DFT results

When F-doped GaN (P63mc, 2.78% of N sites substituted, 1.2×10²¹ cm⁻³) (neutral dopant array, unrelaxed cell (undoped r2SCAN lattice), site symmetry m, SOC off) is calculated with TASK on r2SCAN geometries (remark: not checked against measurements; another form is close in energy, and other methods may prefer it), the calculated mean energy of the in-gap impurity band above the valence band maximum is 1.41 eV, the calculated offset from the valence band maximum to the bottom of the in-gap dopant band is 1.07 eV, the calculated energy above the VBM of the top of the impurity band in the bandgap is 1.50 eV, the filling fraction of the dopant-induced band in the gap is 100 %, the in-gap IB weight on F is 9 % and the total projected weight of the in-gap impurity states on F's neighbors is 40 %.
We ran TASK on r2SCAN geometries on ZnO (P63mc) with P on 6.25% of the Zn sites (2.6×10²¹ cm⁻³) (periodic array of neutral dopants, at the undoped r2SCAN lattice, site symmetry m, no spin-orbit coupling) (remark: not checked against measurements) and found that its calculated mean energy of the in-gap impurity band above the valence band maximum is 0.06 eV, its calculated offset from the valence band maximum to the bottom of the in-gap dopant band is -0.13 eV, its calculated energy above the VBM of the top of the impurity band in the bandgap is 0.16 eV, its filling fraction of the dopant-induced band in the gap is 100 %, its in-gap IB weight on P is 25 % and its total projected weight of the in-gap impurity states on P's neighbors is 45 %.